DFT results

| Formula | Space group | Method | Cell volume per atom [Å³ per atom] |
|---|---|---|---|
| RuCd2 | I4/mcm, No. 140 | DFT (PBEsol) | 19 |
| MgCu2GeTe4 | I-42m, No. 121 | PET-OMAD-S (machine-learned potential) | 28 |